crystal  space group  system  functional  remark  result
Ti-Ru compound Ti3Ru2  No. 123  (101) facet, 11.9 Å thick layer  HSEsol  doubtful: it includes the strain energy of another functional's geometry  surface energy 3.10 J/m2
Zr2TiNb3N6  P3m1  neutral N vacancy (site 5 of 6), 48-atom cell, from the pure elements  r2SCAN+rVV10  -  formation energy 3.13 eV
Nb-W compound Nb5W4  No. 139  (100) facet, 9.7 Å thick layer  hybrid DFT (HSE06)  -  work function 3.93 eV
GeSiO4  No. 113  (001) facet, 11.2 Å thick layer  DFT (r2SCAN)  -  electron affinity 5.06 eV
Pd6CuIn5  C2/m  neutral In vacancy (site 1 of 3), 24-atom cell  DFT-PBEsol  -  density of states within about 0.4 eV of the Fermi level 0.394 states/eV per atom
platinum telluride PtTe  No. 131  (101) facet, 6.8 Å thick layer  DFT (r2SCAN)  -  surface energy 0.53 J/m2
titanium niobium molybdenum silicide Ti3Nb2MoSi2  No. 5  -  PET-MAD-S 1.6 (machine-learned potential)  -  shear modulus (Hill average) 75.38 GPa; Young's modulus (Hill average) 193.2 GPa; highest zone-centre vibration of the computed cell 307.1 cm⁻¹; energy of mixing from Nb5MoSi2 and Ti5MoSi2 in the P-4m2 structure -31.22 meV/atom; Poisson's ratio (Hill average) 0.281; longitudinal speed of sound in a polycrystal 6.200 km/s
scandium rhodium germanide ScRhGe  No. 62  yttrium replacing scandium, 1 out of 8  DFT-PBEsol  -  density of states within about 0.4 eV of the Fermi level 0.489 states/eV per atom